Calculated properties

With hybrid DFT (HSE06), we obtain for an arsenic substitutional on hafnium (As$_{\mathrm{Hf}}$) in monoclinic HfO$_{2}$ (charge -2, spin 1/2, about C1 symmetry, nucleus: O with 3 Hf at 2.05 to 2.14 Å, 2.37 Å from the atom with the most spin) (remark: this charge is never the stable one) a p contribution to the site's PAW-sphere spin magnetisation of 0.022 electrons. Calculations on a complex of the fluorine interstitial and a germanium substitutional on silicon (F$_{\mathrm{i}}$–Ge$_{\mathrm{Si}}$) in alpha-quartz SiO$_{2}$ (charge 0, spin 1/2, about C1 symmetry, nucleus: O with 1 Si at 1.67 Å and 1 Ge at 1.97 Å, with the most spin) with hybrid DFT (HSE06) (remark: HSE06, which gave the structure, may spread the hole too far) yield a p contribution to the site's PAW-sphere spin magnetisation of 0.609 electrons.